Calculated properties

Q: What does r2SCAN+rVV10 give for NpScLi2Te4 (P2/m)?
A: The hole effective mass along b is 0.18 m_0, the mh* (7° from a*) is 1.4 m_0 and the mh* (7° from c) is 6.4 m_0.

Q: What does DFT (r2SCAN) give for BiZn2Zr5 (I4/mcm)?
A: The NN Zn–Zn separation is 2.68 Å, the nearest-neighbour bond length d(Zr–Zn) is 2.84 Å and the nearest-neighbour bond length d(Zr–Bi) is 3.05 Å.

Task: estimate the DFT (r2SCAN) result for Mg9YSr2 (R-3m).
Answer: free-carrier plasma frequency 4.14 eV, rms band velocity at the Fermi level 5.52 ×10⁵ m/s, ρλ 16.8 ×10⁻¹⁶ Ω m², minimum plasma frequency 4.02 eV, highest plasma frequency ωp in any direction 4.37 eV and ρλ product along the best axis 14.7 ×10⁻¹⁶ Ω m²

Task: estimate the DFT (r2SCAN) result for Ca8Rh2Cu (Cm).
Answer: average QTAIM atomic volume of Ca 20.1 Å³, average QTAIM atomic volume of Rh 59.1 Å³ and average QTAIM atomic volume of Cu 50.7 Å³

Task: estimate the DFT (r2SCAN) result for BaCa2AgF8 (P-1).
Answer: effective mass mn* for electrons 2° away from [1−10] 7.8 m_0

Q: What does r2SCAN+rVV10 give for GeAs4Se7 (P-3m1)?
A: The main component Vzz of the EFG tensor at Ge is 0.31 ×10²¹ V/m², the electric field gradient asymmetry η at the germanium nucleus is 0.00, the Ge NQCC (absolute value) is 1.45 MHz and the maximum germanium nuclear quadrupole resonance (NQR) frequency is 0.242 MHz.

Task: estimate the DFT (r2SCAN) result for Ga4Pt2SrBa (Amm2).
Answer: CIELAB lightness 78, color coordinate a* 1, CIELAB b* (+ yellow, − blue) 13 and metric chroma C*ab 13

Q: What does DFT (r2SCAN) give for Zn11AuHf (C2/m)?
A: The second-order elastic constant C44 is 76.9 GPa, the second-order elastic constant C55 is 65.4 GPa, the second-order elastic constant C66 is 62.2 GPa, the second-order elastic constant C15 is -2.2 GPa, the second-order elastic constant C25 is -1.4 GPa and the second-order elastic constant C35 is -4.5 GPa.

Task: estimate the r2SCAN+U+rVV10 result for KHgCo2Cl8 (P-1).
Answer: magnetic moment per atom 0.0 μB per atom

Task: estimate the DFT (r2SCAN) result for Sc5Ga2Ge2 (Cmce).
Answer: reflectance at 450 nm 42 %, reflectance at 550 nm 43 %, reflectance at 633 nm 50 % and reflectance at 650 nm 50 %

Q: What does DFT (r2SCAN) give for Al3Pt2NiZrHf2 (Amm2)?
A: The nearest-neighbour bond length d(Ni–Al) is 2.45 Å, the nearest-neighbour bond length d(Pt–Al) is 2.71 Å, the nearest-neighbour bond length d(Hf–Pt) is 2.78 Å and the nearest-neighbour bond length d(Zr–Pt) is 2.81 Å.

Q: What does DFT (r2SCAN) give for OsSr2NaO6 (P-1)?
A: The nearest-neighbour bond length d(Os–O) is 1.87 Å, the nearest-neighbour bond length d(Na–O) is 2.25 Å and the nearest-neighbour bond length d(Sr–O) is 2.50 Å.

Task: estimate the DFT (r2SCAN) result for RbBa2TaO5 (Immm).
Answer: energy above hull (E_hull) 4 meV per atom, cohesive energy 5.91 eV atom⁻¹, density 6.44 g/cc and energy of formation including the spin-orbit interaction -2.915 eV atom⁻¹

Q: What does r2SCAN+rVV10 give for ZnTe (P4_2/mnm)?
A: The average QTAIM atomic volume of Zn is 17.2 Å³ and the average QTAIM atomic volume of Te is 42.0 Å³.

Q: What does r2SCAN+U give for V2MgO2F6 (C2)?
A: The nearest-neighbour bond length d(V–O) is 1.64 Å, the nearest-neighbour bond length d(Mg–F) is 1.89 Å and the nearest-neighbour bond length d(V–F) is 1.92 Å.

Q: What does r2SCAN+rVV10 give for UBa2K3S6 (C2/m)?
A: The formation enthalpy is -1.9 eV atom⁻¹.